{"compound": "pristine C54 TiSi₂(001)", "system": "surface Ti atom (bonded to 7 Si, and to O and C of the adsorbate; level with the adsorbate-free surface's top heavy atom; one of 2 alike) beside intact adsorbed W(CO)6, adsorption density 0.64 nm⁻²", "method": "r2SCAN+rVV10", "remark": "the thin slab distorts; the surface is metastable, as it has a lower form; at best metastable, as a reacted form is lower", "minimum Ti–Si bond length [Å]": 2.56, "largest bond length d(Ti–Si) [Å]": 2.97, "titanium–oxygen bond distance to the adsorbate [Å]": 1.89, "titanium–carbon bond distance to the adsorbate [Å]": 2.18}